Simulation summary

Zn2GeO4 (P4122) / r2SCAN / hole effective mass mh* in the (001) plane: 1.5 m0
C11H17N5O5 (C2, No. 5) / r2SCAN+rVV10 / mh* along b: 4.3 m0 / mh* (∥ a): 7.3 m0
C14H9BrN2O2 (P21) / r2SCAN+rVV10 / mh* along b: 2.3 m0 / mh at 18° to [001]: 23 m0
NaIn4I5 (I4/m, No. 87) / r2SCAN+rVV10 / hole effective mass mh* in the (001) plane: 1.0 m0 / c-axis hole mass mh,c: 0.33 m0
DyBi2O4I (P4/mmm, No. 123) / r2SCAN / hole effective mass mh* in the (001) plane: 0.51 m0
Tl2Zn(H2P2O7)2·2H2O (P-1, No. 2) / r2SCAN / effective mass of holes at 8° to the b-axis: 2.3 m0 / hole effective mass along a direction 11° from [10−1]: 9.3 m0 / hole effective mass along a direction 15° from [101]: 21 m0
ordered NbSI0.5Br0.5 (Imm2, No. 44) / r2SCAN+rVV10 / mh* (∥ a): 2.1 m0 / mh* along b: 5.6 m0 / c-axis hole mass mh,c: 21 m0
Rb2TcI2Cl4 (I4/mmm, No. 139) / r2SCAN+rVV10 / hole effective mass mh* in the (001) plane: 2.3 m0 / c-axis hole mass mh,c: 0.88 m0
KCoP3O9 (P-6c2, No. 188) / r2SCAN+U / hole effective mass mh* in the (001) plane: 44 m0
Mg2TaWO6 (R3, No. 146) / r2SCAN+U / hole effective mass mh* in the (001) plane: 18 m0 / c-axis hole mass mh,c: 40 m0
K3La2ErSe6 (C2/m, No. 12) / r2SCAN+rVV10 / mh* (∥ a): 0.73 m0 / mh* along b: 0.74 m0 / out-of-plane hole effective mass (⊥ ab): 3.1 m0
YSe3 (C2) / r2SCAN+rVV10 / hole effective mass along a direction 9° from [10−1]: 1.9 m0 / mh* along b: 2.2 m0 / hole effective mass at 22 degrees from the direction perpendicular to the ab plane: 2.7 m0
Tl3Sr2PaSe6 (C2/m, No. 12) / r2SCAN+rVV10 / hole effective mass at 9 degrees from the direction perpendicular to the ab plane: 0.37 m0 / hole effective mass at 9° from the a axis: 0.84 m0 / mh* along b: 0.88 m0
KAgGeF6 (P312) / r2SCAN / hole effective mass mh* in the (001) plane: 31 m0
Cs3YSc2Te6 (C2/m, No. 12) / r2SCAN+rVV10 / mh* (∥ a): 0.34 m0 / mh* along b: 0.35 m0 / out-of-plane hole effective mass (⊥ ab): 3.1 m0
CsCrUO6(OH)·H2O (P21/c, No. 14) / r2SCAN / hole effective mass at 6° from the a axis: 14 m0 / mh* along b: 18 m0 / hole effective mass at 6 degrees from the direction perpendicular to the ab plane: 22 m0
HgNiCl5 (C2/c, No. 15) / r2SCAN+U+rVV10 / hole effective mass along a direction 6° from [101]: 2.5 m0 / mh* along b: 8.4 m0 / hole effective mass along a direction 8° from [10−1]: 10 m0
SbI2Cl (Imm2) / r2SCAN+rVV10 / mh* (∥ a): 0.55 m0 / mh* along b: 1.7 m0 / c-axis hole mass mh,c: 1.7 m0
ZnNiHfO4 (Imma, No. 74) / r2SCAN+U / mh* (∥ a): 0.76 m0 / mh* along b: 36 m0
Ca2GeTe3 (Immm, No. 71) / r2SCAN+rVV10 / mh* along b: 0.069 m0 / mh* (∥ a): 1.9 m0 / c-axis hole mass mh,c: 5.3 m0
rhombohedral Bi2Te3 (R-3m) / r2SCAN+rVV10 / hole effective mass mh* in the (001) plane: 0.20 m0 / c-axis hole mass mh,c: 0.69 m0; vs expt.: hole mass = 0.09 m_e (in the basal plane, cyclotron mass, B parallel to c), hole mass = 0.21 m_e (300 K)
TlScMo2O8 (P-3m1, No. 164) / r2SCAN / hole effective mass mh* in the (001) plane: 5.7 m0 / c-axis hole mass mh,c: 0.80 m0
InAm2SbO7 (Imma, No. 74) / r2SCAN / mh* along b: 1.2 m0 / c-axis hole mass mh,c: 5.3 m0 / mh* (∥ a): 10 m0
ordered Rb0.5Na0.5Li3SiO4 (C2/m, No. 12) / r2SCAN / c-axis hole mass mh,c: 4.1 m0 / mh* along b: 11 m0 / mh* (⊥ bc plane): 20 m0
C14H13NO (Pc, No. 7) / r2SCAN+rVV10 / mh* along b: 6.1 m0 / mh* (12° from a*): 6.7 m0
SnTeS4 (P2/m, No. 10) / r2SCAN+rVV10 / hole effective mass at 12° from the a axis: 0.45 m0 / mh* along b: 0.60 m0 / hole effective mass at 12 degrees from the direction perpendicular to the ab plane: 2.0 m0
BiGaTe2 (R-3m, No. 166) / r2SCAN+rVV10 / hole effective mass mh* in the (001) plane: 0.047 m0 / c-axis hole mass mh,c: 0.092 m0
Rb2MgH4 (Pnma) / r2SCAN / mh* (∥ a): 1.6 m0 / mh* along b: 2.7 m0 / c-axis hole mass mh,c: 6.1 m0
γ-triphosphorus pentanitride (Imm2, No. 44) / r2SCAN / mh* along b: 0.42 m0 / mh* (∥ a): 3.8 m0 / c-axis hole mass mh,c: 5.0 m0
K3La3HfS8 (R-3m, No. 166) / r2SCAN+rVV10 / hole effective mass mh* in the (001) plane: 1.4 m0 / c-axis hole mass mh,c: 5.7 m0
Rb2SiTeSeS (C2/m, No. 12) / r2SCAN+rVV10 / mh* along b: 1.1 m0 / hole effective mass at 14 degrees from the direction perpendicular to the ab plane: 2.0 m0 / hole effective mass at 14° from the a axis: 5.6 m0
Rb3Mn2SnCl9 (P-3m1, No. 164) / r2SCAN+U+rVV10 / hole effective mass mh* in the (001) plane: 0.96 m0 / c-axis hole mass mh,c: 7.0 m0